First-principles data

formula	system	method	remark	⁷¹Ga NMR quadrupolar coupling parameter C_Q [MHz]
InGaZnO4 quenched into the amorphous state at 3 K ps⁻¹	Ga atom (bonded to 4 O; 2.76 Å from the defect) at interstitial H (charge -1; as H on metal; nearest metals Zn at 1.8 Å, Zn at 2.0 Å, Ga at 2.0 Å, Ga at 2.8 Å and Zn at 3.1 Å)	LAK on r2SCAN geometries	such values missed their lab check; a learned potential made the glass; usually not the lowest form at this charge; the sign means little, as η is near 1	24.3